Task: estimate the DFT-HSE06 result for Ta2Ag9Ni in I4/mmm (I4/mmm order with 67% unlike pairs).
Answer: net magnetic moment μ 0.34 μB/atom

Q: What does DFT-PBEsol give for CaCu5-type LaNi5?
A: The net magnetic moment μ is 0.21 μB/atom.

Q: What does DFT-PBEsol give for CeAg2In in P4_2/mmc, No. 131?
A: The net magnetic moment μ is 0.27 μB/atom.

Task: estimate the optB88-vdW result for Ca2NiO4 in Fd-3m, No. 227 (on the lattice of Sr2NiO4).
Answer: net magnetic moment μ 0.57 μB/atom

Q: What does DFT-HSE06 give for DyAgCu4 in F-43m, No. 216 (-1% biaxial strain in the (111) plane) (remark: doubtful: the cells may be in different spin or electronic states, so their differences needn't come from the stated change)?
A: The net magnetic moment μ is 0.84 μB/atom.
Experimentally, unstrained DyAgCu4 (AuBe5 type, F-43m) has a saturation moment per atom of 1.47 μB (polycrystal, 4.2 K, extrapolated to infinite field, Faraday magnetization).

Q: What does DFT-PBEsol give for UPtIn in P-62m (+3% biaxial strain in the (10-10) plane)?
A: The net magnetic moment μ is 0.74 μB/atom.
In experiments on unstrained UPtIn (Fe2P type, P-62m), the saturation moment per atom is 0.0833 μB (polycrystal, 4.2 K, spontaneous moment).

Task: estimate the DFT-r2SCAN result for Ti6Fe2Co3Ir in I4mm, No. 107 (-4.5% biaxial strain in the (110) plane, other dimensions held).
Answer: net magnetic moment μ 0.30 μB/atom

Task: estimate the r²SCAN-L result for TiIn2AlO6 in R3, No. 146 (-2% biaxial strain in the (0001) plane).
Answer: net magnetic moment μ 0.09 μB/atom

Q: What does DFT-PBEsol give for Ni2AgCu5 in C2/m, No. 12 (+2% uniaxial strain along [001])?
A: The net magnetic moment μ is 0.00 μB/atom.

Task: estimate the DFT-r2SCAN result for CrCdO6I in P-31m, No. 162 (remark: doubtful).
Answer: net magnetic moment μ 0.11 μB/atom

Task: estimate the DFT (LDA) result for TiMoS2Te2 in P-6m2, No. 187 (+1.5% biaxial strain in the (0001) plane) (remark: doubtful: the smearing may have much effect on the result).
Answer: net magnetic moment μ 0.00 μB/atom

Q: What does r²SCAN+D3(BJ) give for TaCoS2 in P21/c (at 6 GPa)?
A: The net magnetic moment μ is 0.25 μB/atom.

Q: What does optB88-vdW give for Mn6Bi2P in P-62m, No. 189 (spins alternating (0001) planes)?
A: The net magnetic moment μ is 0.36 μB/atom.

Q: What does r²SCAN-L give for PbPr2Sc2O7 in I4/mmm (at 6 GPa)?
A: The net magnetic moment μ is 0.33 μB/atom.

Q: What does BEEF-vdW give for CrFe2S4 in Cm (remark: doubtful: the cells may be in different spin or electronic states, so their differences needn't come from the stated change)?
A: The net magnetic moment μ is 1.13 μB/atom.

Task: estimate the DFT-r2SCAN result for FeCo3Ni3 in P6_3/m, No. 176.
Answer: net magnetic moment μ 1.45 μB/atom